DFT results

r2SCAN gives SrAl2S4 (space group I422) a volume of 23.6 Å³/atom.
PBEsol predicts that ZrTi2Nb6 (space group Fmmm) (remark: doubtful: it relaxed to a cell whose proportions differ from the given one's by over 8%) has a volume of 17.8 Å³/atom.
r2SCAN gives Ge2SiN4 (space group Imma) (biaxially strained by -0.75% in the (001) plane) a volume of 9.2 Å³/atom.
r2SCAN+D3(BJ)-ATM gives Sc2SnC (space group R-3m) a volume of 18.1 Å³/atom.
PBEsol predicts that Ti2Cu (space group Fmmm) has a volume of 14.8 Å³/atom.
PET-OMat-S+D3(BJ) (machine-learned potential) predicts that Sn2GeS3Se3 (space group P3m1) has a volume of 23.0 Å³/atom.
LDA gives Ba2Mg3Ge (space group R-3m) a volume of 27.9 Å³/atom.
PBEsol predicts that SrPb3Se4 (space group Cmmm) has a volume of 28.9 Å³/atom.
PET-OMAD-S (machine-learned potential) predicts that Au4SnPbSb4 (space group C2/m) has a volume of 24.0 Å³/atom.
LDA+U predicts that MnZnSe2 (space group P-4m2) has a volume of 21.9 Å³/atom.
rVV10 predicts that ZrPtS2Se2 (space group C2/m) has a volume of 23.3 Å³/atom.
PBEsol gives Zr8Si3Ge (space group P422) a volume of 19.0 Å³/atom.